Calculated properties

According to r²SCAN, Mg3Ag4Sn2 (C2/m) has a mean Bader basin volume (Mg) of 7.6 Å³, a mean Bader basin volume (Ag) of 27.3 Å³ and a mean Bader basin volume (Sn) of 28.8 Å³.

At the r2SCAN+rVV10 level, Sn3TeSe6 (P21/m) shows a mean Bader basin volume (Sn) of 22.4 Å³, a mean Bader basin volume (Te) of 25.6 Å³ and a mean Bader basin volume (Se) of 31.1 Å³.

According to r²SCAN, NbNiCuZn (P4mm) has a mean Bader basin volume (Nb) of 14.4 Å³, a mean Bader basin volume (Ni) of 13.0 Å³, a mean Bader basin volume (Cu) of 13.6 Å³ and a mean Bader basin volume (Zn) of 11.8 Å³.

At the r²SCAN level, TiV5 (C2/m) shows a mean Bader basin volume (Ti) of 11.6 Å³ and a mean Bader basin volume (V) of 15.0 Å³.

At the r²SCAN level, Zn2PtO4 (Imma) shows a mean Bader basin volume (Zn) of 9.8 Å³, a mean Bader basin volume (Pt) of 12.4 Å³ and a mean Bader basin volume (O) of 11.5 Å³.

At the r²SCAN level, Aurivillius-phase strontium bismuth titanate (Cmc21) shows a mean Bader basin volume (Sr) of 15.0 Å³, a mean Bader basin volume (Bi) of 18.0 Å³, a mean Bader basin volume (Ti) of 7.0 Å³ and a mean Bader basin volume (O) of 12.8 Å³.

According to r²SCAN, Mo3Rh2Ir3 (Immm) has a mean Bader basin volume (Mo) of 12.5 Å³, a mean Bader basin volume (Rh) of 14.4 Å³ and a mean Bader basin volume (Ir) of 16.5 Å³.

According to r2SCAN+rVV10, BaIr2F12 (P-1) has a mean Bader basin volume (Ba) of 22.6 Å³, a mean Bader basin volume (Ir) of 10.7 Å³ and a mean Bader basin volume (F) of 13.3 Å³.

At the r2SCAN+rVV10 level, Sr14Sn3As12 (R3) shows a mean Bader basin volume (Sr) of 20.4 Å³, a mean Bader basin volume (Sn) of 26.6 Å³ and a mean Bader basin volume (As) of 40.3 Å³.

According to r²SCAN, Fe4CoGe2 (R-3m) has a mean Bader basin volume (Fe) of 11.1 Å³, a mean Bader basin volume (Co) of 11.7 Å³ and a mean Bader basin volume (Ge) of 14.5 Å³.

According to r2SCAN+rVV10, La4As2N2Se (C2/m) has a mean Bader basin volume (La) of 24.7 Å³, a mean Bader basin volume (As) of 37.6 Å³, a mean Bader basin volume (N) of 16.5 Å³ and a mean Bader basin volume (Se) of 37.2 Å³.

At the r²SCAN level, RuIrP (F-43m) shows a mean Bader basin volume (Ru) of 14.3 Å³, a mean Bader basin volume (Ir) of 17.0 Å³ and a mean Bader basin volume (P) of 10.9 Å³.